Calculated properties

PBEsol+SOC gives cubic WAgCoCu (F-43m) a largest orbital moment magnitude on any atom of 0.060 Bohr magnetons. HSE06 hybrid DFT predicts that La2Ga2In2O (I4/mmm) has a ΔEf of -0.88 eV/atom.